DFT results

- chalcopyrite MgSiSb2: DD-r2SCANH calculated band gap Eg 1.47 eV
- Na2BaS2 in I4/mmm, no. 139: PBEsol B0 39 GPa
- Mn8B3C in P422: r2SCAN near-Fermi-level density of states (DOS, window half-width ≈ 0.4 eV) 1.009 states/eV per atom
- HfZrIn in P4/nmm, -1.2% biaxial strain in the (110) plane: PET-OMat-S (machine-learned potential) strain energy 4.590 meV atom⁻¹, mean in-plane stress (negative in compression) -2.679 GPa
- Mg2ThS4 in Cmmm, no. 65: SevenNet-l3i5 (machine-learned potential) B0 48 GPa
- PdNiCu4 in P4/mmm, no. 123: SevenNet-l3i5 (machine-learned potential) lowest ω_opt(Γ) (< 0 if imaginary) 90.62 cm^-1
- Mg3Au2Cu in Cmmm, no. 65: r2SCAN+rVV10 near-Fermi-level density of states (DOS, window half-width ≈ 0.2 eV) 0.270 states/eV per atom
- TaWMo2N4 in Amm2, no. 38: PBEsol room-temperature resistivity 38.6 uOhm cm
- Zn2SiO4 in I-42d: HSE06 calculated direct band gap 4.787 eV; vs measured: Zn2SiO4 (willemite, R-3): band gap = 5.4 eV
- MgTiRhTl in F-43m, no. 216: LDA (VWN) reciprocal of the direction-averaged inverse hole effective mass 0.815 m0
- HfTaPt10 in C2/m, no. 12, -3% biaxial strain parallel to (001), zero out-of-plane strain: PBEsol lowest ω_opt(Γ) (< 0 if imaginary) 85.54 cm^-1
- K2InBiI4Br2 in P1, no. 1: r2SCAN volume 44.4 Å³ per atom
- Ti4VC4 in I4/m, no. 87, same cell size and shape as Ti4HfC4: PET-OMat-S (machine-learned potential) (remark: without LO-TO splitting) maximum zone-center phonon frequency (no LO-TO splitting) 657 cm^-1
- VCo in Pm-3m, no. 221: LDA magnetic moment 0.81 μ_B/atom
- AuAgCu2 in I4/mmm, no. 139: PBEsol Debye temperature from elastic wave velocities 240.8 K
- CuFe2IO6 in R3, no. 146: HISS (remark: doubtful) CBM effective mass 7.98 m0